## SrMgCu2Ga2 (space group No. 12)
GGA-PBEsol results
average DOS within approximately ±0.4 eV of the Fermi level: 0.400 states/eV per atom

## BaCo2Ga9 (space group P6/mmm)
r2SCAN meta-GGA results
average DOS within approximately ±0.4 eV of the Fermi level: 0.190 states/eV per atom

## TiMoSiC3 (space group P3m1), neutral C-on-Si antisite (site 1 of 2), 48-atom cell
HSE06 hybrid DFT results
average DOS within approximately ±0.4 eV of the Fermi level: 0.151 states/eV per atom

## In3Se4, neutral Se vacancy (6-fold site) in a sheet, 28-atom cell
BLYP results
average DOS within approximately ±0.4 eV of the Fermi level: 0.181 states/eV per atom